Simulation summary

crystal, system, method, remark, transition-state energy relative to the separately adsorbed products [eV], transition-state energy relative to the gas-phase reactant [eV]
CH₃OH* → CH₂OH* + H* on acac-precovered Ru(0001) (2.5 acac/nm²), "1.59 nm² cell, acac: acetylacetonate", RPBE//rev-vdW-DF2, "the barrier may be too high, as the path starts above the reactants' lowest state", 0.78, 0.65